DFT results

1. Mn<sub>3</sub>Co<sub>6</sub>Sn<sub>2</sub>Sb (space group Immm): r2SCAN meta-GGA volume per atom 13.2 Å³ per atom
2. Sc7Zr6B16 (space group R-3m): r2SCAN meta-GGA (remark: the magnetic order is undecided) net spin moment 0.09 μB/atom
3. Ni2ZnGa (space group Fm-3m): r2SCAN meta-GGA shear modulus of elasticity 41 GPa, Young's modulus (Y) 115 GPa
4. CaCu<sub>2</sub>O<sub>4</sub> (space group I4<sub>1</sub>/a): DFT (PBEsol) crystallographic density D<sub>x</sub> 5.06 g/cm³
5. Cr<sub>5</sub>MnB<sub>4</sub> (space group P4/m), spin polarisation off: DFT (PBE) crystallographic density D<sub>x</sub> 6.72 g/cm³, E<sub>coh</sub> per atom 5.38 eV/atom, density of states at the Fermi level 0.91 per eV per atom
6. LiCaPb (space group P-6m2): DFT (PBE) E<sub>form</sub> -0.48 eV/atom
7. Cs4MgI6 (space group Im-3m): r2SCAN+rVV10 volume per atom 55.7 Å³ per atom
8. ZrSnSeS<sub>2</sub> (space group Pnma): r2SCAN+rVV10 crystallographic density D<sub>x</sub> 4.72 g/cm³, energy relative to competing phases 10 meV/atom, E<sub>coh</sub> per atom 4.92 eV/atom
9. NiZr2N2 (space group I4/mmm): r2SCAN meta-GGA E<sub>form</sub> -0.91 eV/atom
10. Ac<sub>2</sub>NiMnO<sub>6</sub> (space group Fm-3m): r2SCAN+U magnetization 0.48 T, energy change from FM to the most stable non-FM ordering 48 meV per magnetic atom
11. KTcAs (space group P4/nmm): r2SCAN+rVV10 (remark: the magnetic order is undecided) largest atomic magnetic moment 0.72 Bohr magnetons, magnetization 0.00 T, absolute value of the spin polarization at E<sub>F</sub> 0.0 %, energy change from FM to the most stable non-FM ordering -1 meV per magnetic atom
12. YSc<sub>2</sub>ZrN<sub>4</sub> (space group I4/mmm): r2SCAN meta-GGA crystallographic density D<sub>x</sub> 5.48 g/cm³, E<sub>coh</sub> per atom 6.68 eV/atom, density of states at the Fermi level 0.16 per eV per atom
13. BaNiF<sub>6</sub> (space group R-3m): r2SCAN meta-GGA crystallographic density D<sub>x</sub> 4.78 g/cm³, energy relative to competing phases -142 meV/atom, E<sub>coh</sub> per atom 4.27 eV/atom
14. Mn<sub>2</sub>Pb<sub>15</sub>Se<sub>3</sub> (space group R-3m): r2SCAN+rVV10 (remark: the magnetic order is undecided) largest atomic magnetic moment 3.98 Bohr magnetons, magnetization 0.00 T, absolute value of the spin polarization at E<sub>F</sub> 0.0 %, energy change from FM to the most stable non-FM ordering -3 meV per magnetic atom
15. YTaCo<sub>4</sub>Sn<sub>2</sub> (space group I4<sub>1</sub>/amd): r2SCAN meta-GGA crystallographic density D<sub>x</sub> 9.97 g/cm³, energy relative to competing phases 68 meV/atom, E<sub>coh</sub> per atom 4.93 eV/atom, density of states at the Fermi level 0.13 per eV per atom
16. HoAl<sub>3</sub> (space group Pm-3m): DFT (PBE) crystallographic density D<sub>x</sub> 5.35 g/cm³, energy relative to competing phases 5 meV/atom, density of states at the Fermi level 0.32 per eV per atom; vs measured: density = 5.324 g/cm³ (cubic, X-ray density)
17. Ba<sub>3</sub>Ca<sub>3</sub>GaBi<sub>2</sub>F (space group Amm2): r2SCAN+rVV10 net spin moment 0.00 μB/atom
18. PdCuSn (space group P6<sub>3</sub>/mmc): r2SCAN meta-GGA shear modulus of elasticity 14 GPa, Young's modulus (Y) 41 GPa
19. TlAg<sub>3</sub>Te<sub>2</sub> (space group P-1): r2SCAN+rVV10 E<sub>form</sub> -0.16 eV/atom
20. CaMg<sub>4</sub>O<sub>5</sub> (space group C2/m): HSE06 hybrid DFT volume per atom 10.2 Å³ per atom
21. Ca<sub>2</sub>RhH<sub>5</sub> (space group I4mm): HSE06 hybrid DFT computed energy band gap 1.45 eV
22. Rb2LiAlF6 (space group P-3m1): HSE06 hybrid DFT computed min. direct gap 9.41 eV
23. NiFe<sub>3</sub>O<sub>6</sub> (space group R3): r2SCAN+U (remark: the magnetic order is undecided) largest atomic magnetic moment 3.89 Bohr magnetons, magnetization 0.23 T, absolute value of the spin polarization at E<sub>F</sub> 100 %, energy change from FM to the most stable non-FM ordering -141.2 meV per magnetic atom
24. MnMo<sub>2</sub>O<sub>7</sub> (space group Pnnm): r2SCAN+U net spin moment 0.00 μB/atom
25. Mn<sub>3</sub>B (space group I4/mcm): r2SCAN meta-GGA computed energy band gap 0.00 eV
26. LaMnO3 (space group Pnma): r2SCAN meta-GGA crystallographic density D<sub>x</sub> 6.68 g/cm³, E<sub>coh</sub> per atom 6.15 eV/atom, density of states at the Fermi level 0.094 per eV per atom; vs measured: density = 6.84 g/cm³, cohesive energy = 6.084 eV per atom (perovskite)
27. Li4IrO5 (space group I4/m): DFT (PBE) volume per atom 9.5 Å³ per atom
28. UPdGa<sub>5</sub> (space group P4/mmm): r2SCAN meta-GGA volume per atom 18.4 Å³ per atom
29. Li<sub>2</sub>BaCdAs<sub>2</sub> (space group Pmc2<sub>1</sub>): r2SCAN meta-GGA E<sub>form</sub> -0.92 eV/atom
30. Li5Zn2Al (space group P21/m): DFT (PBE) volume per atom 15.7 Å³ per atom
31. Ba<sub>2</sub>Ca(BO<sub>3</sub>)<sub>2</sub> (space group C2/m): HSE06 hybrid DFT computed energy band gap 6.48 eV
32. Pd<sub>4</sub>Sn<sub>7</sub>Bi (space group P-43m): r2SCAN meta-GGA volume per atom 23.2 Å³ per atom